monoclinic Sr₂GeO₄ (No. 14) | hybrid DFT (HSE06) | calculated least direct gap 5.52 eV
cubic SrCa₃O₄(110) surface (No. 221) | DFT (r2SCAN) | surface energy 1.07 J/m²
monoclinic Hf₄BN₃(31-1) surface (No. 12) | DFT (r2SCAN) | surface energy 1.68 J/m²
rhombohedral Li₂AgGa₂(11-20) surface (No. 166) | DFT (r2SCAN) | surface energy 0.71 J/m²
tetragonal MgBeGe₂As₄ (No. 82) | r²SCAN+rVV10 | formation energy -0.25 eV per atom
cubic Bi₁₂OsO₂₀ (No. 197) | DFT (r2SCAN) | electrons' distance to the next band at their edge 0.18 eV | holes' least distance to the next band, among the states near their edge 0.00 eV | hole mass in the lightest direction 5.55 mₑ | hole mass in the heaviest direction 5.55 mₑ | distance from the holes' edge to the other spin's 0.00 eV | holes' distance to the next band at their edge 0.09 eV
cubic Au₃HfTe₄ (No. 215) | Boltzmann equation in the hybrid HSE06 (remark: without scattering by electrons; metallic, and in good metals electrons carry most of the heat; the lattice part leaves out scattering by electrons, so may be too high) | ratio of the best direction's lattice thermal conductivity to the worst's at 300 K by the Boltzmann equation in HSE06 1.00 | lattice thermal conductivity in its worst direction at 300 K by the Boltzmann equation in HSE06 1.46 W/(m K) | mean lattice thermal conductivity in HSE06 at 300 K 1.46 W/(m K)
double perovskite Ba₂HoNbO₆ | DFT (r2SCAN) | formation energy -3.42 eV per atom
La2FeCrO6 (P21/c) | r²SCAN+U | volume 12.0 Å³ per atom
orthorhombic BaCd₄Ge₂ (No. 65) | DFT (r2SCAN) | formation energy -0.30 eV per atom
ScFeGe (P-62m) | DFT (r2SCAN) | density 5.88 g/cm³ | energy above competing phases 21 meV/atom | cohesive energy 4.76 eV/atom | states at Fermi level 0.25 per eV per atom
monoclinic MnTiSe₄ (No. 10) | DFT (r2SCAN) | depth of absorption at 30.4 nm by TDDFT 59.7 nm | depth of absorption at 58.4 nm by TDDFT 17.7 nm | reflectance at 30.4 nm by TDDFT 0.06 % | reflectance at 58.4 nm by TDDFT 11.2 %
cubic Ba₂HfTiO₆ (No. 225) | DFT (r2SCAN) | shear modulus 112 GPa | Young's modulus 277 GPa
tetragonal Cu₂InAlTe₄ (No. 82) | DFT (r2SCAN) | lattice thermal conductivity in its best direction at 300 K by the Boltzmann equation in r2SCAN 7.62 W/(m K)
orthorhombic YAlTe₃ (No. 40) | hybrid DFT (HSE06) | calculated least direct gap 1.65 eV
Sc3Zr2N4 (C2/m) | DFT-PBEsol | phonon-limited resistivity at 300 K along the best direction 31.39 μΩ cm | ratio of the highest to the lowest resistivity by direction 1.39 | phonon-limited resistivity at 77 K by Ziman's formula 2.21 μΩ cm | rise of the phonon-limited resistivity with temperature at 300 K 0.467 % per K | Drude lifetime of the electrons at 300 K 14.4 fs | plasma energy in PBEsol 3.11 eV
Rh4SnSb12 (Im-3) | DFT (r2SCAN) | root-mean-square Fermi velocity 4.99 10⁵ m/s | plasma frequency along a 2.86 eV | plasma frequency along b 2.86 eV | plasma frequency along c 2.86 eV
chalcopyrite AgGaSe₂ | derived from AMSET without the carriers' screening of phonons (r²SCAN's bands fitted to HSE06's, with spin-orbit coupling), and from the phonons' Boltzmann equation (r²SCAN+rVV10) | peak figure of merit with holes at 600 K for the lattice scaled from 300 K 0.79
Sr2ZnAl7 (P-4m2), (110) surface | DFT (r2SCAN) | surface energy 1.00 J/m²
BGO (Bi₄Ge₃O₁₂), wavelength: 248, thickness: 2000, diameter: 80, bias: 5, gap: HSE06, bands: hse06 | a photodiode's simulation (drift-diffusion, with HSE06's gap and carriers and r²SCAN's spectrum) | photodiode bandwidth 0.94 GHz | quantum efficiency at 248 nm 100 % | bandwidth-efficiency product 0.94 GHz | saturation current density 118.4 A/cm²
rhombohedral Hf₂ZrC₂ (No. 166) | the Boltzmann equation for a metal (on r²SCAN's electron-phonon coupling, with PBEsol's spin-orbit correction) | mean free path of electrons at 300 K in r2SCAN, with any correction for spin-orbit coupling 7.3 nm | phonon-limited resistivity at 300 K in r2SCAN, with any correction for spin-orbit coupling 27.62 μΩ cm | resistivity at 300 K of a square wire 8 nm wide in r2SCAN, with any correction for spin-orbit coupling 41.7 μΩ cm | Drude lifetime of the electrons at 300 K 14.1 fs | ratio of the highest to the lowest resistivity by direction in r2SCAN, with any correction for spin-orbit coupling 1.47 | phonon-limited resistivity at 300 K along the best direction in r2SCAN, with any correction for spin-orbit coupling 24.69 μΩ cm
tetragonal MnRh₄(110) surface (No. 87) | DFT (r2SCAN) | surface energy 2.51 J/m²
tetragonal Cd₂GeS₄ (No. 121) | DFT (r2SCAN) | density 3.98 g/cm³ | energy above competing phases -4 meV/atom | cohesive energy 3.17 eV/atom
triclinic AgCrO₄ (No. 2) | r²SCAN+U | formation energy -1.14 eV per atom
triclinic Lu₄Hf₃O₁₂(01-2) surface (No. 2) | DFT (r2SCAN) | surface energy 1.10 J/m²
TbVO3 (Pnma) | DFT (r2SCAN) | density 7.60 g/cm³
monoclinic CuCdAlTe₃ (No. 9), temperature: 300 | Boltzmann equation in the hybrid HSE06 | mean lattice thermal conductivity in HSE06 at 300 K 4.22 W/(m K) | lattice thermal conductivity in its worst direction at 300 K by the Boltzmann equation in HSE06 3.86 W/(m K) | ratio of the best direction's lattice thermal conductivity to the worst's at 300 K by the Boltzmann equation in HSE06 1.20 | mean width of the phonons, as a share of their frequency, at 300 K by the Boltzmann equation in HSE06 1.60 % | share of the lattice thermal conductivity that is tunnelling between modes at 300 K by the Boltzmann equation in HSE06 2.00 %
Sc2TaC2 (P-3m1) | Meep, on r²SCAN | wire-grid extinction ratio at 365 nm 22.3 dB | wire-grid transmittance at 365 nm 67 %
orthorhombic CaPb₃Se₄ (No. 65) | r²SCAN+rVV10 | density 7.17 g/cm³ | energy above competing phases 15 meV/atom | cohesive energy 3.86 eV/atom
rhombohedral MgGaTi(PO₄)₃ (No. 161) | r²SCAN+U, quasi-harmonic to first order | mean linear thermal expansion at 300 K by r2SCAN+U 3.4 10⁻⁶/K | mean linear thermal expansion from 300 to 1000 K by r2SCAN+U 4.8 10⁻⁶/K | mean Grüneisen parameter at 300 K by r2SCAN+U 0.62 | thermal pressure coefficient at 300 K by r2SCAN+U 1.39 MPa/K | thermal expansion along a at 300 K by r2SCAN+U 0.5 10⁻⁶/K | thermal expansion along b at 300 K by r2SCAN+U 0.5 10⁻⁶/K
monoclinic K₂Sb₄S₇ (No. 15) | HSE06+D3 | formation energy -0.65 eV per atom
orthorhombic Ho₃GeSe₂ (No. 71) | DFT (r2SCAN) | product of λ and the phonons' mean square energy in r2SCAN, with any correction for spin-orbit coupling 66 meV² | logarithmic mean energy of the phonons that couple in r2SCAN, with any correction for spin-orbit coupling 14.4 meV | thermodynamic critical field at 0 K 0 mT